{"formula": "La2PdZn", "sg": "Amm2", "xc": "PET-OMAD-S (machine-learned potential)", "remark": "doubtful: it relaxed to a cell whose proportions differ from the given one's by over 8%", "wavenumber of the lowest-lying optical phonon at the Brillouin zone centre (negative if imaginary) [cm^-1]": 71.25}
{"formula": "ZrCo2P2", "sg": "P-3m1", "xc": "DFT (PBEsol)", "wavenumber of the lowest-lying optical phonon at the Brillouin zone centre (negative if imaginary) [cm^-1]": 174.1}
{"formula": "h-BN", "case": "at 4 GPa", "xc": "rev-vdW-DF2", "wavenumber of the lowest-lying optical phonon at the Brillouin zone centre (negative if imaginary) [cm^-1]": 71.44, "average κL at 300 K [W m⁻¹ K⁻¹]": 295.9, "lattice thermal conductivity κ⊥ (normal to c) at 300 K [W m⁻¹ K⁻¹]": 433.8, "direction-averaged lattice contribution to the thermal conductivity at 300 K with every element isotopically pure [W m⁻¹ K⁻¹]": 352.6, "measured": "BN (h-BN, P63/mmc) at ambient pressure: thermal conductivity 602 W/(m K) (in the basal plane, 298 K, trilayer, uncertainty 247); BN (hexagonal, P63/mmc) at ambient pressure: thermal conductivity 25.1 W/(m K) (ceramic, hot-pressed, density 2.0 g/cm3)"}
{"formula": "SrAlAuS3", "sg": "Cmcm", "xc": "DFT (PBEsol)", "wavenumber of the lowest-lying optical phonon at the Brillouin zone centre (negative if imaginary) [cm^-1]": -33.38, "mean high-frequency relative permittivity": 7.142, "directionally averaged long-wavelength refractive index": 2.672}
{"formula": "Cs2PtCl2Br2", "sg": "Pmm2", "case": "-3% (001) biaxial strain", "xc": "HISS", "wavenumber of the lowest-lying optical phonon at the Brillouin zone centre (negative if imaginary) [cm^-1]": 49.62}
{"formula": "PtIrAl2", "sg": "I-4m2", "xc": "DFT (PBEsol)", "wavenumber of the lowest-lying optical phonon at the Brillouin zone centre (negative if imaginary) [cm^-1]": 101.7}
{"formula": "RhCu2In", "sg": "P4/mmm", "xc": "DFT (PBEsol)", "wavenumber of the lowest-lying optical phonon at the Brillouin zone centre (negative if imaginary) [cm^-1]": 125.9, "ρab (phonon-limited, 300 K) [uOhm cm]": 7.483, "phonon-limited resistivity along the c axis at 300 K [uOhm cm]": 14.76, "λep": 0.173, "conduction-electron mean free path at 300 K [nm]": 19.19}
{"formula": "WTiS2Se2", "sg": "R3m", "case": "lattice parameters set to WSnS2Se2 values", "xc": "rVV10", "wavenumber of the lowest-lying optical phonon at the Brillouin zone centre (negative if imaginary) [cm^-1]": 17.59}
{"formula": "BaPtZn", "sg": "P63/mmc", "case": "+2% strain along [11-20], no Poisson relaxation", "xc": "DFT (PBEsol)", "wavenumber of the lowest-lying optical phonon at the Brillouin zone centre (negative if imaginary) [cm^-1]": 46.85}
{"formula": "Na3HgF6", "sg": "R3", "case": "at 8 GPa", "xc": "r2SCAN meta-GGA", "wavenumber of the lowest-lying optical phonon at the Brillouin zone centre (negative if imaginary) [cm^-1]": 52.74}
{"formula": "wurtzite BeTe", "xc": "r2SCAN meta-GGA", "wavenumber of the lowest-lying optical phonon at the Brillouin zone centre (negative if imaginary) [cm^-1]": 69.94, "average κL at 300 K [W m⁻¹ K⁻¹]": 61.86, "lattice thermal conductivity κ⊥ (normal to c) at 300 K [W m⁻¹ K⁻¹]": 62.37, "κph ∥ c at 300 K [W m⁻¹ K⁻¹]": 60.84, "direction-averaged lattice contribution to the thermal conductivity at 300 K with every element isotopically pure [W m⁻¹ K⁻¹]": 122.7}
{"formula": "HgB2C8P8", "sg": "P-3m1", "xc": "rVV10", "wavenumber of the lowest-lying optical phonon at the Brillouin zone centre (negative if imaginary) [cm^-1]": -50.61}
{"formula": "LiPd2Sn", "sg": "Fm-3m", "case": "lattice parameters set to ZrPd2Sn values", "xc": "r2SCAN meta-GGA", "wavenumber of the lowest-lying optical phonon at the Brillouin zone centre (negative if imaginary) [cm^-1]": 60.78}
{"formula": "BiTe2", "sg": "C2/m", "xc": "DFT (PBEsol)", "wavenumber of the lowest-lying optical phonon at the Brillouin zone centre (negative if imaginary) [cm^-1]": 29.63}
{"formula": "SnCl3", "sg": "C2/m", "xc": "PET-OMAD-S+D3(BJ) (machine-learned potential)", "wavenumber of the lowest-lying optical phonon at the Brillouin zone centre (negative if imaginary) [cm^-1]": 30.93}
{"formula": "Sc6Lu2InS3", "sg": "C2/m", "xc": "MACE-MPA-0 (machine-learned potential)", "wavenumber of the lowest-lying optical phonon at the Brillouin zone centre (negative if imaginary) [cm^-1]": 53.18}
{"formula": "ZnMg3S3Se", "sg": "R3m", "case": "+1% biaxial strain in the (11-20) plane", "xc": "r2SCAN meta-GGA", "wavenumber of the lowest-lying optical phonon at the Brillouin zone centre (negative if imaginary) [cm^-1]": 44.89, "mean high-frequency relative permittivity": 4.287, "directionally averaged long-wavelength refractive index": 2.070}
{"formula": "RbNa2CuO2", "sg": "I4/mmm", "case": "lattice parameters set to CsNa2CuO2 values", "xc": "r2SCAN meta-GGA", "wavenumber of the lowest-lying optical phonon at the Brillouin zone centre (negative if imaginary) [cm^-1]": -27.52, "mean high-frequency relative permittivity": 3.275, "directionally averaged long-wavelength refractive index": 1.810, "ne − no": 0.018}
{"formula": "cubic ZrPt3", "case": "+1.5% (001) biaxial strain, out-of-plane dimension fixed", "xc": "EAM (force field)", "wavenumber of the lowest-lying optical phonon at the Brillouin zone centre (negative if imaginary) [cm^-1]": 63.93}
{"formula": "ZnLa2VO6", "sg": "R-3", "xc": "r2SCAN meta-GGA", "wavenumber of the lowest-lying optical phonon at the Brillouin zone centre (negative if imaginary) [cm^-1]": 35.50}
{"formula": "MgAg2TiS4", "sg": "I-42m", "xc": "DFT (PBEsol)", "wavenumber of the lowest-lying optical phonon at the Brillouin zone centre (negative if imaginary) [cm^-1]": 39.19, "mean high-frequency relative permittivity": 7.846, "directionally averaged long-wavelength refractive index": 2.801}
{"formula": "Cu3Au-type MnPt3", "case": "-0.8% (110) biaxial strain", "xc": "DFT (PBEsol)", "wavenumber of the lowest-lying optical phonon at the Brillouin zone centre (negative if imaginary) [cm^-1]": 124.4}
{"formula": "YRhAuCd", "sg": "Pmmm", "xc": "HSE06 hybrid DFT", "wavenumber of the lowest-lying optical phonon at the Brillouin zone centre (negative if imaginary) [cm^-1]": 53.44}
{"formula": "wurtzite CdO", "xc": "DFT (PBEsol)", "wavenumber of the lowest-lying optical phonon at the Brillouin zone centre (negative if imaginary) [cm^-1]": 54.56}
{"formula": "SrLi2SiTe4", "sg": "I222", "xc": "DFT (PBEsol)", "wavenumber of the lowest-lying optical phonon at the Brillouin zone centre (negative if imaginary) [cm^-1]": 46.98}
{"formula": "chalcopyrite CuAlTe2", "case": "+3% (100) biaxial strain", "xc": "r2SCAN meta-GGA", "wavenumber of the lowest-lying optical phonon at the Brillouin zone centre (negative if imaginary) [cm^-1]": 62.80}
{"formula": "TiMo3Se2Te6", "sg": "P3m1", "xc": "rVV10", "wavenumber of the lowest-lying optical phonon at the Brillouin zone centre (negative if imaginary) [cm^-1]": 13.48}
{"formula": "Cu2SnGeP4", "sg": "I-4", "xc": "r2SCAN meta-GGA", "wavenumber of the lowest-lying optical phonon at the Brillouin zone centre (negative if imaginary) [cm^-1]": 98.74}
{"formula": "Ba2LaTaO6", "sg": "C2/m", "case": "at 10 GPa", "xc": "PET-MAD-S 1.6 (machine-learned potential)", "wavenumber of the lowest-lying optical phonon at the Brillouin zone centre (negative if imaginary) [cm^-1]": 64.19}
{"formula": "CdPb2I6", "sg": "C2/m", "case": "lattice parameters set to MgPb2I6 values", "xc": "r²SCAN+rVV10", "wavenumber of the lowest-lying optical phonon at the Brillouin zone centre (negative if imaginary) [cm^-1]": 15.93}
{"formula": "Y6WO12", "sg": "R-3", "case": "+1.2% uniaxial strain along [0001]", "xc": "DFT (PBEsol)", "wavenumber of the lowest-lying optical phonon at the Brillouin zone centre (negative if imaginary) [cm^-1]": 110.4}
{"formula": "YNiSb", "sg": "P63/mmc", "xc": "PET-OMat-S (machine-learned potential)", "wavenumber of the lowest-lying optical phonon at the Brillouin zone centre (negative if imaginary) [cm^-1]": -62.96}